First-principles data

w-aluminium nitride, B–Mg complex (B_Al–Mg_Al), charge +1, spin 1, about Cs symmetry, nucleus: Al with 4 N at 1.87 to 1.91 Å, 6.03 Å from the atom with the most spin by DD-PBE0 on HSE06 geometries (remark: the isotropic part lacks core polarization) → isotropic ²⁷Al hyperfine coupling a -13.1 MHz, axial ²⁷Al hyperfine coupling b (A∥ = a + 2b) 0.83 MHz
α-aluminum(III) oxide in R-3c, Pd substitutional on Al (Pd_Al), charge 0, spin 1/2, about C1 symmetry, nucleus: Al with 6 O at 1.85 to 1.98 Å, 2.81 Å from the atom with the most spin by r2SCAN on HSE06 geometries (remark: the isotropic part lacks core polarization) → isotropic ²⁷Al hyperfine coupling a -5.36 MHz, axial ²⁷Al hyperfine coupling b (A∥ = a + 2b) 0.62 MHz